Calculated properties

trivalent germanium bonded to three other Ge atoms near the Ge(001)/GeO$_{2}$ interface (nitrided GeO$_{2}$), depth in Ge = 0.9 Å, relative to interface 1; HSE06 (remark: one site in one model; this method missed its lab check); isotropic Ge-73 hyperfine coupling of the atom with the most spin (charge state 0): -154.2 MHz